Computed values

## Sr2PdN2 in Cmc2_1
HSEsol results
net magnetization: 0.00 μB/atom

## Au3BO3 in R-3c
r2SCAN results
net magnetization: 0.00 μB/atom

## PrRu2P2 in I4/mmm
r2SCAN results
remark: 4f moments left out
net magnetization: 0.00 μB/atom

## CoNbCl6 in P1
r2SCAN+U+rVV10 results
remark: the magnetic order is undecided
net magnetization: 0.25 μB/atom

## Na3CoFeO5 in C2
r2SCAN results
net magnetization: 0.00 μB/atom

## CsPbBiBr6 in P2_1
r2SCAN+rVV10 results
net magnetization: 0.00 μB/atom

## Tl2AgCuTe2 in Pmc2_1
r2SCAN+rVV10 results
net magnetization: 0.00 μB/atom

## AgTaCl6 in R-3
r2SCAN+rVV10 results
net magnetization: 0.00 μB/atom